| formula | case | functional | remark | reaction energy per molecule relative to the uncoated surface and gas-phase molecules (negative = favorable) [eV] | reaction energy per unit area relative to the uncoated surface and gas-phase molecules (negative = favorable) [eV/nm²] |
|---|---|---|---|---|---|
| unmodified copper (100) | ordered monolayer of the thiol C18H38S (R-SH → RS* + ½ H2, R = octadecyl), surface density 3.94 molecules per nm², 1 in each cell | rev-vdW-DF2 | not checked against measurements; without the metal adatoms that real thiolates bind | -2.91 | -11.5 |